Computed values

formula; case; functional; Wiberg bond index of the Ge–Sn bond to the leaving group; IAO partial charge of the central Ge [e]; IAO-derived partial atomic charge on the Sn being displaced [e]
intermediate in aqueous H₂O₂ oxidation of the Ge-Sn bond in the GeH₂(OH)-SnH₃ GeSn cluster model; "3 further explicit waters, etchant at 1 mol/L, multistep oxidation; at this point: adduct"; ωB97M-V/SMD//B3LYP-D4; 0.92; 0.59; 0.49